When a (10-10) slab of InNi2Mg (P63/mmc) (11.1 Å film) is calculated with HSE06, the density of states within about 0.2 eV of the Fermi energy is 0.480 states/eV per atom.
When antiperovskite Sr3GeO (Pnma) is calculated with HSE06, the calculated widest DOS gap near the Fermi level EF is 0.743 eV and the calculated HOMO-LUMO gap is 0.743 eV.
We ran r²SCAN on a (100) slab of Ir4FeRu4 (I4/mmm) (8.0 Å film) and found that its electron work function is 4.6 eV.
We ran PBEsol on neutral V(Te) (site 2 of 4) in CdPb6Te7 (I4/mmm) (28-atom cell) and found that its average outward breathing displacement of the defect's nearest neighbours is -0.122 angstrom and its displacement d_max of the most displaced host atom is 0.367 angstrom.
We ran PBEsol on the (010) surface of Pd2PtGe2 (Cmc21) (13.6 Å film) and found that its surface energy σ is 1.2 J/m².
When Mn(Bi) in Au6GeBi2 (P-3) (1 in 6) is calculated with HSE12s, the density of states within about 0.4 eV of the Fermi energy is 0.289 states/eV per atom, the spin polarization P close to the Fermi level is -0.22 %, the net magnetic moment of the simulation cell (spin only) is 4.729 Bohr magnetons and the highest spin magnetic moment among all atomic sites is 4.744 Bohr magnetons.
We ran HSE06 on Al substituting for V in SrVSi2O7 (P21/m) (1 in 4) (remark: doubtful) and found that its calculated widest DOS gap near the Fermi level EF is 1.141 eV.
When neutral V(Hf) in a sheet of TaHf2Se6 (27-atom cell) is calculated with HSE06 (remark: doubtful), the electron work function is 6.1 eV.